Calculated properties

According to r2SCAN + SOC, p-type conduction in Sr$_{2}$Ca$_{2}$BiSbO (space group I4mm) (remark: The undoped crystal's own electrons and holes change the coefficient by 10 μV/K or more up to 10¹⁸ per cm³ at 900 K, and the second set's often at heavier doping and lower temperature too. Those values hang on the gap, and on giving electrons and holes the same relaxation time. r2SCAN usually makes a gap too narrow. HSE06 gives these bands a gap of 0.90 eV) has a peak thermoelectric power factor per relaxation time at 300 K of 4.7 ×10¹⁰ W/(m K² s), a peak thermoelectric power factor per relaxation time at 600 K of 12 ×10¹⁰ W/(m K² s) and a peak thermoelectric power factor per relaxation time at 900 K of 19 ×10¹⁰ W/(m K² s).

According to HSE06 + SOC, electrons in Ga2Te2Se (space group Cc) has a highest power factor normalised by the relaxation time at 300 K with a Seebeck coefficient of magnitude no less than 100 microvolts per K of 19 ×10¹⁰ W/(m K² s).

According to HSE06 + SOC, negative charge carriers (e⁻) in SrSnSe$_{2}$ (space group Cm) has a peak thermoelectric power factor per relaxation time at 300 K of 4.5 ×10¹⁰ W/(m K² s), a peak thermoelectric power factor per relaxation time at 600 K of 18 ×10¹⁰ W/(m K² s) and a peak thermoelectric power factor per relaxation time at 900 K of 42 ×10¹⁰ W/(m K² s).

At the r2SCAN + SOC level, negative charge carriers (e⁻) in Li$_{2}$Pd (space group P6/mmm) (remark: The undoped crystal's own electrons and holes change the coefficient by 10 μV/K or more up to 10²¹ per cm³ at 300 K, up to 10²¹ at 600 K and up to 10²¹ at 900 K, and the second set's often at heavier doping and lower temperature too. Those values hang on the overlap, and on giving electrons and holes the same relaxation time. HSE06 gives these bands no gap) shows a peak thermoelectric power factor per relaxation time at 300 K of 1.0 ×10¹⁰ W/(m K² s), a peak thermoelectric power factor per relaxation time at 600 K of 3.7 ×10¹⁰ W/(m K² s) and a peak thermoelectric power factor per relaxation time at 900 K of 8.1 ×10¹⁰ W/(m K² s).

According to r2SCAN + SOC, conduction-band electrons in Ag6CrSiO8 (space group I41/amd) (remark: The undoped crystal's own electrons and holes change the coefficient by 10 μV/K or more up to 10²⁰ per cm³ at 300 K, up to 10²⁰ at 600 K and up to 10²⁰ at 900 K, and the second set's often at heavier doping and lower temperature too. Those values hang on the gap, and on giving electrons and holes the same relaxation time. r2SCAN can close a real gap. HSE06 gives these bands a gap of 0.68 eV) has a peak thermoelectric power factor per relaxation time at 300 K of 2.4 ×10¹⁰ W/(m K² s), a peak thermoelectric power factor per relaxation time at 600 K of 7.5 ×10¹⁰ W/(m K² s) and a peak thermoelectric power factor per relaxation time at 900 K of 13 ×10¹⁰ W/(m K² s).

According to HSE06 + SOC, p-type conduction in SiO$_{2}$ (space group I$\bar{4}$2d) has a peak thermoelectric power factor per relaxation time at 300 K of 16 ×10¹⁰ W/(m K² s), a peak thermoelectric power factor per relaxation time at 600 K of 31 ×10¹⁰ W/(m K² s) and a peak thermoelectric power factor per relaxation time at 900 K of 37 ×10¹⁰ W/(m K² s).

According to HSE06 + SOC, p-type conduction in BaZnS$_{2}$ (space group Pnma) has a peak thermoelectric power factor per relaxation time at 300 K of 7.9 ×10¹⁰ W/(m K² s), a peak thermoelectric power factor per relaxation time at 600 K of 20 ×10¹⁰ W/(m K² s) and a peak thermoelectric power factor per relaxation time at 900 K of 33 ×10¹⁰ W/(m K² s).

At the HSE06 + SOC level, p-type conduction in tetragonal Mg$_{2}$TiO$_{4}$ shows a peak thermoelectric power factor per relaxation time at 300 K of 17 ×10¹⁰ W/(m K² s), a peak thermoelectric power factor per relaxation time at 600 K of 21 ×10¹⁰ W/(m K² s) and a peak thermoelectric power factor per relaxation time at 900 K of 23 ×10¹⁰ W/(m K² s).